First-principles data

crystal & system & method & remark & 200 °C forward rate constant, log10(k/s⁻¹) & 300 °C forward rate constant, log10(k/s⁻¹) & 400 °C forward rate constant, log10(k/s⁻¹) & 300 °C reverse rate constant per site at unit coverages, log10(k/s⁻¹) \\
\hline
the reaction CNH* → NH* + C* on Mo(321) & - & harmonic transition-state theory on r²SCAN+rVV10//rev-vdW-DF2 & the same calculation in rev-vdW-DF2 missed its lab check on barriers & 4.9 & 6.3 & 7.3 & -1.6 \\
reaction Ru(Me-amd)(CO)* → Ru(CO)* + Me-amd* on Ru(0001) precovered with 9.8 O per nm² & 1.02 nm² cell, Me-amd: N,N'-dimethylacetamidinate & harmonic transition-state theory on optB88-vdW//rev-vdW-DF2 & the same calculation in rev-vdW-DF2 missed its lab check on clean surfaces' barriers; DFT didn't follow the whole path & -1.7 & 0.4 & 1.9 & 4.0 \\